formula; space group; case; method; result
trigonal CsPbO6I; P312; cell parameters taken from CsGeO6I; PBE0+SOC; calculated Eg (direct) 5.160 eV
SiGe; R3; at 7.5 GPa; Tersoff (force field); atomic volume 18 Å3/atom